DFT results

Ti2O3(0001) on a CuBS2(103) substrate | r2SCAN+rVV10 (remark: this method failed a lab check: work of separation) | work of separation per unit area: 1.67 J/m^2
PtS(101) on a Sc2O3(100) substrate | r2SCAN+rVV10 | work of separation per unit area: 1.09 J/m^2 | shortest film–substrate distance: 1.95 angstrom | interface dipole: 0.51 eV
FeNi(001) on a hexagonal MoTe2(0001) substrate | r2SCAN+rVV10 (remark: this method failed a lab check: work of separation) | work of separation per unit area: 1.48 J/m^2
P63/mmc BN(0001) on P63/m LaBr3(10-10) | r2SCAN+rVV10 | work of separation per unit area: 0.18 J/m^2 | shortest film–substrate distance: 3.31 angstrom | interface dipole: -0.07 eV
KLaTe2(10-14) on a CsCuO(100) substrate | r2SCAN+rVV10 | work of separation per unit area: 0.76 J/m^2 | shortest film–substrate distance: 2.20 angstrom | interface dipole: 1.71 eV
Sr4P2O(110) on a tetragonal GeO2(110) substrate | r2SCAN+rVV10 | work of separation per unit area: 0.93 J/m^2 | shortest film–substrate distance: 2.49 angstrom | interface dipole: -3.10 eV
I4/mmm HfH2(101) on P63/mmc Cr2AlC(10-10) | r2SCAN+rVV10 | work of separation per unit area: 1.86 J/m^2 | shortest film–substrate distance: 1.71 angstrom | junction contact potential: -0.70 eV
Mg2Sn(111) on a MnPS3(001) substrate | r2SCAN+rVV10 | work of separation per unit area: 0.59 J/m^2 | shortest film–substrate distance: 2.56 angstrom | interface dipole: -1.22 eV
CuAl(10-1) on an AlP(100) substrate | r2SCAN+rVV10 (remark: this method failed a lab check: work of separation) | work of separation per unit area: 1.77 J/m^2
C2/m Ni3Sn4(100) on P-3m1 Sc2C(01-11) | r2SCAN+rVV10 | work of separation per unit area: 3.03 J/m^2 | shortest film–substrate distance: 1.87 angstrom | junction contact potential: 1.05 eV
PdSi(101) on a Ga2Te5(100) substrate | r2SCAN+rVV10 (remark: this method failed a lab check: work of separation) | work of separation per unit area: 0.96 J/m^2
I41/amd BaCu2O2(001) on F-43m BeS(110) | r2SCAN+rVV10 | work of separation per unit area: 1.09 J/m^2 | shortest film–substrate distance: 1.50 angstrom | interface dipole: -1.98 eV
Ca2GeO4(101) on a CrGeTe3(0001) substrate | r2SCAN+rVV10 | work of separation per unit area: 0.37 J/m^2 | shortest film–substrate distance: 3.26 angstrom | interface dipole: -0.63 eV
AlN(11-20) on a Si(110) substrate | r2SCAN+rVV10 | work of separation per unit interface area: 2.28 J/m^2 | shortest cross-interface distance d_min: 1.80 angstrom | interface dipole: -1.39 eV
R-3m KLaS2(10-11) on I-42d ZnGeP2(110) | r2SCAN+rVV10 | work of separation per unit area: 0.54 J/m^2 | shortest film–substrate distance: 2.29 angstrom | interface dipole: -2.07 eV
HfTe5(010) on a GdTaO4(010) substrate | r2SCAN+rVV10 (remark: this method failed a lab check: work of separation) | work of separation per unit area: 0.29 J/m^2
SnSe(100) [Pnma] on a CuSbS2(001) substrate | r2SCAN+rVV10 | work of separation per unit area: 0.44 J/m^2 | shortest film–substrate distance: 2.52 angstrom | interface dipole: -0.41 eV
Ti2AlN(0001) on an InP(110) substrate | r2SCAN+rVV10 (remark: this method failed a lab check: work of separation) | work of separation per unit area: 3.02 J/m^2
TiAl(110) on a ZnAs2(100) substrate | r2SCAN+rVV10 (remark: this method failed a lab check: work of separation) | work of separation per unit area: 1.57 J/m^2
AgInS2(101) on a CuInSe2(101) substrate | r2SCAN+rVV10 | work of separation per unit interface area: 1.23 J/m^2 | shortest cross-interface distance d_min: 2.28 angstrom | interface dipole: 0.24 eV
P-3m1 Ge2Sb2Te5(0001) on I-42m Ag2ZnSnS4(110) | r2SCAN+rVV10 | work of separation per unit area: 0.33 J/m^2 | shortest film–substrate distance: 2.73 angstrom | interface dipole: -1.10 eV
Hf2S(0001) on a Ni3C(01-12) substrate | r2SCAN+rVV10 | work of separation per unit area: 5.09 J/m^2 | shortest film–substrate distance: 2.39 angstrom | junction contact potential: -0.17 eV
MgAu(110) on a Sn(100) substrate | r2SCAN+rVV10 | work of separation per unit area: 1.31 J/m^2 | shortest film–substrate distance: 2.76 angstrom | junction contact potential: -0.03 eV
Im-3m Na(100) on P4/mmm NbRu(101) | r2SCAN+rVV10 | work of separation per unit area: 1.40 J/m^2 | shortest film–substrate distance: 2.79 angstrom | junction contact potential: -1.81 eV